Calculated properties

At the SevenNet-0 (machine-learned potential) level, Ga2Ag2SSe3 (space group C2) (+1.6% (001) biaxial strain, out-of-plane dimension fixed) shows an energy relative to the unstrained cell of 4.019 meV/atom and a mean in-plane stress, positive in tension of 1.576 GPa. According to r2SCAN+rVV10, CsAgMgTe2 (space group I-4m2) (+3% uniaxial strain along [100]) has an energy relative to the unstrained cell of 4.045 meV/atom and a uniaxial stress, positive in tension of 1.317 GPa. At the MACE-MPA-0 (machine-learned potential) level, CdBeO2 (space group I-42d) (-1% strain applied along the [100] axis) shows an energy relative to the unstrained cell of 0.427 meV/atom and a uniaxial stress, positive in tension of -1.252 GPa. At the r²SCAN level, CoCs2S2F (space group P-3m1) (+2.25% strain applied along the [0001] axis) shows an energy relative to the unstrained cell of 3.206 meV/atom and a uniaxial stress, positive in tension of 2.073 GPa. According to r2SCAN+rVV10, SrNbNO2 (space group I4cm) (-1% uniaxial strain along [110]) has an energy relative to the unstrained cell of 1.074 meV/atom and a uniaxial stress, positive in tension of -2.598 GPa. According to rigid-ion Morse (force field), Mg3Zn2O5 (space group C2/m) (+1.5% biaxial strain in the (010) plane) has an energy relative to the unstrained cell of 4.535 meV/atom and a mean in-plane stress, positive in tension of 5.082 GPa. At the GGA-PBEsol level, 3R-copper indium oxide (+1.5% strain applied along the [11-20] axis) shows an energy relative to the unstrained cell of 1.212 meV/atom and a uniaxial stress, positive in tension of 1.888 GPa. According to r2SCAN+rVV10, SnPbSSe (space group P2/m) (-1.5% strain applied along the [100] axis) has an energy relative to the unstrained cell of 0.893 meV/atom and a uniaxial stress, positive in tension of -0.749 GPa. According to r²SCAN, delafossite silver aluminate (space group R-3m) (biaxial ε_∥ = +0.8%, (10-10) plane) has an energy relative to the unstrained cell of 1.889 meV/atom and a mean in-plane stress, positive in tension of 3.378 GPa. According to LDA, ZnBeTe2 (space group R3m) (biaxial ε_∥ = +4.5%, (0001) plane) has an energy relative to the unstrained cell of 35.04 meV/atom and a mean in-plane stress, positive in tension of 4.851 GPa. At the r²SCAN level, SnSi2 (space group P3m1) (biaxial ε_∥ = +3.6%, (0001) plane) shows an energy relative to the unstrained cell of 30.35 meV/atom and a mean in-plane stress, positive in tension of 5.117 GPa. According to GGA-PBEsol, AlIn2BN4 (space group I-4) (uniaxially strained by +2% along [110], zero transverse strain) has an energy relative to the unstrained cell of 4.449 meV/atom and a uniaxial stress, positive in tension of 6.743 GPa. At the GAM level, In4N2PSb (space group P3m1) (biaxial ε_∥ = -1%, (0001) plane) (remark: doubtful) shows an energy relative to the unstrained cell of 1.360 meV/atom. According to r²SCAN, TlYSe2 (space group P63/mmc) (biaxial ε_∥ = +2%, (0001) plane) has an energy relative to the unstrained cell of 5.803 meV/atom and a mean in-plane stress, positive in tension of 1.559 GPa. At the PET-OMAD-S (machine-learned potential) level, ZnHgCd2Te4 (space group P3m1) (shear strain of +2.25% between the [0001] and [11-20] directions) shows an energy relative to the unstrained cell of 0.635 meV/atom and a shear stress of 0.282 GPa. At the vdW-DF3-opt1 level, Sc2Se3 (space group Pnma) (+1.5% biaxial strain in the (001) plane) shows an energy relative to the unstrained cell of 3.852 meV/atom and a mean in-plane stress, positive in tension of 2.069 GPa. According to HSE, TaTe4 (space group P4/mcc) (+3.38% shear strain between [110] and [001]) has an energy relative to the unstrained cell of 1.629 meV/atom and a shear stress of 0.525 GPa. At the r²SCAN level, Bi4Sr3BaCs4 (space group I-42m) (biaxial ε_∥ = +0.8%, (001) plane) shows an energy relative to the unstrained cell of 0.437 meV/atom and a mean in-plane stress, positive in tension of 0.167 GPa. At the PET-OMAD-S+D3(BJ) (machine-learned potential) level, ZnS (space group P3m1) (-1.5% biaxial strain in the (10-10) plane, other dimensions held) shows an energy relative to the unstrained cell of 5.087 meV/atom and a mean in-plane stress, positive in tension of -3.013 GPa. According to r²SCAN, high-pressure delta-vanadium pentoxide (shear strain of +3% between the [001] and [010] directions) has an energy relative to the unstrained cell of 1.163 meV/atom and a shear stress of 1.252 GPa. According to PET-OMAD-S (machine-learned potential), GaInSc2N4 (space group R3m) (+1.6% strain applied along the [0001] axis) has an energy relative to the unstrained cell of 2.867 meV/atom and a uniaxial stress, positive in tension of 5.314 GPa. According to r²SCAN, RbCsTe2 (space group Pmc21) (biaxial ε_∥ = -1%, (001) plane) has an energy relative to the unstrained cell of 0.636 meV/atom and a mean in-plane stress, positive in tension of -0.240 GPa. At the GGA-PBEsol level, Ti2Pt2GeSi (space group R3m) (-1% biaxial strain in the (0001) plane) shows an energy relative to the unstrained cell of 3.432 meV/atom and a mean in-plane stress, positive in tension of -3.275 GPa. According to r²SCAN, AlGa2P3 (space group I-4m2) (+1.5% (001) biaxial strain, out-of-plane dimension fixed) has an energy relative to the unstrained cell of 5.147 meV/atom and a mean in-plane stress, positive in tension of 2.824 GPa.